formula; symmetry; functional; remark; largest ωLO among the polar modes [1/cm]
Li2SeO4·H2O; P21, No. 4; r2SCAN meta-GGA; -; 3676
Cd3O2Cl2; P21/c, No. 14; r2SCAN meta-GGA; -; 546
M'-yttrium orthotantalate; -; r2SCAN meta-GGA; -; 832
Ho2SiO4Se; Pbcm, No. 57; r2SCAN meta-GGA; -; 1004
monopotassium cyanamide; P212121, No. 19; r2SCAN and r2SCAN+rVV10; -; 3309
ZnTiO3; Cmc21; r2SCAN meta-GGA; -; 812
Sb8Se3S9; P-1, No. 2; r2SCAN and r2SCAN+rVV10; -; 336
3R-silver chromium dioxide; -; r2SCAN+U and HSE06; -; 701
MnAgO2; Cmcm, No. 63; r2SCAN+U and HSE06; -; 704
strontium zinc tungstate; P21/c, No. 14; r2SCAN meta-GGA; -; 749
BiCaO3; R3, No. 146; r2SCAN meta-GGA; -; 566
YbBi2O4Cl; P4/mmm; r2SCAN and HSE06; -; 560
NbCu3Se3S; R3m, No. 160; r2SCAN meta-GGA; -; 423
paraelectric dipotassium selenate; -; r2SCAN meta-GGA; has imaginary modes; 928
W2AlNiO8; P1, No. 1; r2SCAN+U and HSE06; -; 890
cobalt hexafluoroarsenate; P-1, No. 2; r2SCAN+U+rVV10 and HSE06; -; 791